Task: estimate the optB88-vdW//rev-vdW-DF2 result for the reaction MoOBr3* → MoOBr2* + Br* on Mo/Si-terminated tetragonal MoSi2(110) (remark: this method puts whole depositions too far uphill).
Answer: reaction energy (each species adsorbed separately) 0.02 eV

Task: estimate the ωB97M-V//ωB97X-D3(BJ) result for the gas-phase dissociation TiCl2Br → TiCl2 + Br (remark: not checked against measurements).
Answer: bond dissociation energy at 0 K 3.63 eV

Q: What does ωB97M-V//ωB97X-D3(BJ) give for gaseous TaCl4(OMe) (name: tetrachloro(methoxo)tantalum)?
A: The change in the cation's energy on relaxing from the neutral's geometry is -1.01 eV and the change in the anion's energy on relaxing from the neutral's geometry is -0.90 eV.

Task: estimate the HSE06 on r²SCAN geometries result for an O atom (bonded to 2 In and 2 Zn at 2.00 to 2.27 Å) in amorphous InGaZnO4 cooled from the melt at 270 K/ps (pristine, quenched model 3) (remark: such values missed their lab check; a learned potential made the glass; the sign means little, as η is near 1).
Answer: quadrupole coupling C_Q of ¹⁷O -2.29 MHz

Task: estimate the RPBE result for off-center substitutional N at the Si site in orthorhombic RhSi (space group Pnma, no. 62) (remark: not checked against measurements).
Answer: formation energy relative to that of N's most stable site (extreme Rh-rich limit, where a native defect costs no energy) 0.00 eV, formation energy relative to that of N's most stable site (extreme Si-rich limit, where a native defect costs no energy) 3.72 eV and formation energy relative to that of N's most stable site (chemical potentials midway between their two extremes) 0.91 eV

Task: estimate the PBEsol on HSE06 geometries result for Sn_Si in sinoite (Si2N2O) (charge -1, spin 1/2, about C1 symmetry, nucleus: N with 2 Si at 1.68 to 1.69 Å and 1 Sn at 2.11 Å, 2.11 Å from the atom with the most spin) (remark: this charge is never the stable one).
Answer: isotropic ¹⁴N hyperfine coupling a 8.98 MHz, axial ¹⁴N hyperfine coupling b (A∥ = a + 2b) 0.78 MHz, quadrupole coupling eQVzz/h of ¹⁴N -2.07 MHz and net spin on the atom (in its Voronoi cell) 0.017 electrons

Task: estimate the DFT (r2SCAN) result for Hf0.75Zr0.25O2, polar orthorhombic phase (Pca21) (σ = 0, single SQS configuration, Hf24Zr8O64) (remark: not checked against measurements).
Answer: Hill bulk modulus 219 GPa and Hill shear modulus 116 GPa

Q: What does scalar-relativistic CCSD(T) give for the isolated neutral Ne–Sr diatomic system (lowest-energy electronic solution found, vs. two non-interacting atoms) (remark: not checked against measurements)?
A: The interaction energy (3 Å apart) is 0.167 eV, the interaction energy (3.25 Å apart) is 0.111 eV and the interaction energy (3.5 Å apart) is 0.072 eV.

Task: estimate the r²SCAN+rVV10 result for perovskite SrTiO3 with 4 Sr replaced by Ca in a supercell of 8 formula units (one quasi-random cell, (001) film clamped to the lattice of LaNiO3, space group Pm, pseudocubic axes a ≤ b) (remark: not checked against measurements; the perovskite cell's tilts and polarity may come from its cation order; for one orientation of the dopants; omits the quantum motion that keeps real SrTiO3 non-polar; includes local shifts around the defects).
Answer: mean polar displacement of Ti along a 0.000 Å, mean polar displacement of Ti along b 0.005 Å and mean polar displacement of Ti along c 0.125 Å

Q: What does DFT (r2SCAN) give for Pca2₁ Hf0.5Zr0.5O2 with 6.25% Ge on the cation sites (Hf15Zr15Ge2O64 SQS (one configuration), (001) film, in-plane strain 0% biaxial, single domain, long axis labelled 1, polarization axis labelled 3 with its sense taken from the fluorite parent) (remark: not checked against measurements)?
A: The elastic constant C11 is 279 GPa, the elastic constant C22 is 383 GPa, the elastic constant C33 is 386 GPa, the elastic constant C23 is 132 GPa, the elastic constant C13 is 80 GPa and the elastic constant C12 is 110 GPa.

Task: estimate the DFT-LDA result for Hf0.5Zr0.5O2:Ca (Pca2₁, 3.12% cation-site substitution, 1.56% of O sites vacant for charge balance) ((111) film, equibiaxial strain -1%, one SQS realization, cell contents Zr16Hf15CaO63) (remark: not checked against measurements).
Answer: calculated band gap (counting any defect levels) 3.55 eV

Q: What does r²SCAN+rVV10 give for t-Hf0.5Zr0.5O2 (space group P42/nmc) co-doped with 3.12% Y and 3.12% Gd on cation sites plus 1.56% compensating V_O per O site (σ = 0, single SQS configuration, Hf15Zr15YGdO63) (remark: not checked against measurements)?
A: The mean optical permittivity is 4.89.